Simulation summary

Compound & Case & Theory & Remark & Result \\
\hline
gaseous ZnCl(hfac) & name: chloro(hexafluoroacetylacetonato)zinc & G0W0@ωB97X-D3(BJ)//ωB97X-D3(BJ) & not checked against measurements & ionisation energy of occupied level 20, counted from the highest, degenerate levels grouped 18.4 eV; ionisation energy of occupied level 21, counted from the highest, degenerate levels grouped 19.0 eV; ionisation energy of occupied level 22, counted from the highest, degenerate levels grouped 19.5 eV; ionisation energy of occupied level 23, counted from the highest, degenerate levels grouped 19.6 eV; ionisation energy of occupied level 24, counted from the highest, degenerate levels grouped 21.0 eV; ionisation energy of occupied level 25, counted from the highest, degenerate levels grouped 21.7 eV \\
gaseous GeCl3(OPh) & name: trichloro(phenoxy)germane & G0W0@ωB97X-D3(BJ)//ωB97X-D3(BJ) & not checked against measurements & ionisation energy of occupied level 20, counted from the highest, degenerate levels grouped 20.1 eV; ionisation energy of occupied level 21, counted from the highest, degenerate levels grouped 23.7 eV; ionisation energy of occupied level 22, counted from the highest, degenerate levels grouped 25.4 eV; ionisation energy of occupied level 23, counted from the highest, degenerate levels grouped 26.5 eV; ionisation energy of occupied level 24, counted from the highest, degenerate levels grouped 26.6 eV; ionisation energy of occupied level 25, counted from the highest, degenerate levels grouped 31.9 eV \\
gaseous GaCl2(OtBu) & name: (tert-butoxo)dichlorogallium & G0W0@ωB97X-D3(BJ)//ωB97X-D3(BJ) & not checked against measurements & ionisation energy of occupied level 20, counted from the highest, degenerate levels grouped 27.8 eV; ionisation energy of occupied level 21, counted from the highest, degenerate levels grouped 30.9 eV \\